formula  symmetry  case  method  remark  result  experimental value
germanium(II) sulfide (GeS)  -  2D sheet  GGA-PBEsol  doubtful  b-axis length 4.032 Å  -
AuCu  Pmmn, orthorhombic  -  GGA-PBEsol  -  b-axis length 3.574 Å; ρ 15.09 g/cm³; mean NN distance 2.609 Å  AuCu (tetra-auricupride, P4/mmm): density = 15.03 g/cm³